First-principles data

We ran GGA-PBEsol on Ti6AlSiC4 [P-6m2] (+3% biaxial strain in the (0001) plane) and found that its strain normal to the (0001) plane is -1.556 %.
We ran r²SCAN on ordered Ta0.375Nb0.625N [P3m1] (-0.8% biaxial strain in the (0001) plane) and found that its strain normal to the (0001) plane is 0.283 %.
We ran GGA-PBEsol on ordered TiPtGe0.6Si0.4 [R3m] (+1.2% biaxial strain in the (0001) plane) and found that its strain normal to the (0001) plane is -0.900 %.
When ordered PbZr0.5Ti0.5O3 [R3m] (-0.8% biaxial strain in the (0001) plane) is calculated with GGA-PBEsol, the strain normal to the (0001) plane is 0.656 %.